When cubic ZrSc₃N₄ [Pm3̄m, no. 221] is calculated with PET-MAD-S 1.6 (machine-learned potential), the speed of sound (longitudinal, polycrystalline) is 9.316 km/s, the shear sound speed (polycrystalline) is 5.837 km/s and the Debye temperature (elastic) is 848.4 K.